First-principles data

Compound  System  Functional  Remark  Result
Ru(0001) surface with a monolayer of hydrogen adsorbed at fcc hollow sites  C atom (in a molecule with no bond to the surface; bonded to 2 H, N and C; one of 2 alike) of intact adsorbed trimethyl(pyrrolidino)silane, θ = 0.99 nm⁻²  r2SCAN ΔSCF on r2SCAN+rVV10 geometries  not checked against measurements  initial-state part of the C 1s shift (relative to C bonded to 2 H, N and C in gaseous SiMe3(NC4H8), after adding the adsorbate-free surface's work function) 0.57 eV
clean Cu(111)  C atom (bonded to 3 H and N; one of 3 alike) of intact adsorbed AlH3(NMe3), θ = 1.14 nm⁻²  r2SCAN ΔSCF on r2SCAN+rVV10 geometries  not checked against measurements; at best metastable, as a reacted form is lower  initial-state part of the C 1s shift (relative to C bonded to 3 H and N in gaseous AlH3(NMe3), after adding the adsorbate-free surface's work function) 1.37 eV
bare Cu2O(111)  C atom (in CH3; bonded to 3 H, and to O of the surface) of reacted AlMe2(OiPr) (split into C4H10AlO (on Cu and O) and CH3 (on O)), coverage 0.81 per nm²  r2SCAN ΔSCF on r2SCAN+rVV10 geometries  not checked against measurements; another termination may be more stable; the surface is metastable, as it has a lower form; includes a rearrangement of the slab; other products may be lower  initial-state part of the C 1s shift (relative to C bonded to 3 H and Al in gaseous AlMe2(OiPr)) 2.96 eV